Simulation summary

At the rev-vdW-DF2 level, SnLa2Br2 (#166) shows a V/N of 35 Å³ per atom. At the r²SCAN with independent particles and HSE06's gap, at long wavelengths level, AsPSe3 (R3) (gap: HSE06, wavelength: 589, thickness: 50) shows a n(0) (IPA) of 3.80 and a Δn(ω→0) in the IPA of 0.402. At the DFT (PBEsol) level, URu3C (Pm-3m) shows a largest site-resolved magnetic moment of 1.16 μ_B, a magnetisation μ0M of 0.17 T, an absolute spin polarisation at the Fermi level of 65 % and an energy of the lowest non-ferromagnetic order relative to the ferromagnetic state of 5 meV per magnetic atom. According to r2SCAN meta-GGA, SrTaN2 (P63/mmc) has a formation energy with respect to competing phases of 144 meV per atom, a cohesion energy of 6.04 eV/atom and a density of states at the Fermi level of 0.35 per eV per atom. According to r2SCAN meta-GGA, TlPbSe2 (P4/mmm) has a net magnetic moment μ of 0.0 Bohr magnetons per atom. According to HSE06 hybrid DFT, VO3H (#9) has a calculated electronic band gap of 2.5 eV. According to r²SCAN+rVV10, Rb2MgGeS4 (C2) has a V/N of 29 Å³ per atom. According to HSE06 hybrid DFT, OsRuGe3 (#60) has a calculated smallest direct band-gap energy Eg,dir of 1.16 eV and a bandgap calculated with spin–orbit coupling (SOC) of 1.10 eV. According to r²SCAN, for the best-conducting or the mean polarisation, HfCuSiP (P4/nmm) (wavelength: 633, thickness: 10) has an Epl of the lowest plasmon mode (best-conducting or average polarization) of 19.42 eV. At the r2SCAN meta-GGA level, LaBN2 (P21) shows an ε_inf of 6.31, a frequency of the lowest Γ-point optical mode of 98 cm⁻¹ and a highest Γ-point phonon frequency including LO–TO splitting of 1302 cm⁻¹. According to r2SCAN meta-GGA, Sn2SeS (#11) has an electron DOS mass of 0.46 m_0, a smallest principal value of the conduction-band effective mass tensor of 0.18 m_0, an electron effective mass in the heaviest direction of 0.57 m_0, an interband spacing to the next-higher band at the electron band edge of 0.85 eV, a hole DOS mass of 0.53 m_0 and a lowest hole effective mass in any crystal direction of 0.15 m_0. According to r²SCAN+rVV10, CuSrSbOSe2 (#11) has a V/N of 21 Å³ per atom. At the HSE06 hybrid DFT level, GaSbO4 (#65) shows a calculated electronic band gap of 3.1 eV. At the r2SCAN meta-GGA level, Zn4La3I (#166) shows a V/N of 27 Å³ per atom. According to Boltzmann equation in PET-MAD, on a structure that the potential relaxed and DFT didn't, HfSrNa2O4 (#13) (temperature: 300) has a coherence fraction κC/κL at room temperature (MLIP, BTE) of 9 %, a four-phonon scattering rate normalized to the total rate for heat-carrying phonons at room temperature (BTE with MLP force constants) of 11 % and a MFP below which phonons contribute 50% of κ_lat at room temperature (ML potential, BTE) of 21.3 nm. According to r2SCAN meta-GGA, Sc2Fe2Ge2C (C2/m) has a net magnetic moment μ of 0.0 Bohr magnetons per atom.